tetragonal AgTi2ZrN in P4/mmm, +2% uniaxial strain along [110] by DFT-PBEsol -> lowest zone-center optical phonon frequency (negative if imaginary) 118.0 cm⁻¹
hexagonal ZnCdMgTe3 in P63mc by PET-OMAD-S (machine-learned potential) -> lowest zone-center optical phonon frequency (negative if imaginary) 18.35 cm⁻¹, directionally averaged lattice thermal conductivity κL at 300 K 4.182 W/(m·K), κph(300 K) perpendicular to the c axis 4.448 W/(m·K), c-axis component of the lattice thermal conductivity tensor at 300 K 3.650 W/(m·K), isotropic average of the lattice thermal conductivity tensor at 300 K in the absence of isotopic disorder 4.287 W/(m·K)
tetragonal SnCd4Se5 in I4/mmm, -2% uniaxial strain along [110] by PET-MAD-S 1.6 (machine-learned potential) -> lowest zone-center optical phonon frequency (negative if imaginary) 30.11 cm⁻¹
Li2AlGaSe4 in I-4 by PET-OMAD-S (machine-learned potential) -> lowest zone-center optical phonon frequency (negative if imaginary) 68.72 cm⁻¹